First-principles data

compound; symmetry; theory; energy per atom referenced to the P-31c atomic arrangement [meV atom⁻¹]
YGeTaO6; P312; GGA-PBEsol; 1.959